Formula & Case & Theory & Remark & Initial-state energy on the reaction path, measured from the bare neutral site and isolated HF [eV] & ETS − E(site⁰) − E(HF, gas) [eV] & Final-state energy relative to the isolated neutral site and gas-phase HF [eV] \\
\hline
SiO2/Si(001) interface with a nearby oxygen vacancy & 0.1 Å into the Si from interface 1, total charge 0, reaction: Si-Si + HF → Si-F + H-Si & HISS & one path at one site in one model; not checked against measurements & -0.28 & 1.39 & -0.85 \\
oxygen vacancy (V_O) close to the interface between amorphous Al2O3 and amorphous SiO2 & 0.9 Å into the amorphous SiO2 from interface 1, total charge 0, reaction: Si-Si + HF → Si-F + H-Si & r2SCAN+rVV10 & one path at one site in one model; not checked against measurements & -0.50 & 1.31 & -0.54 \\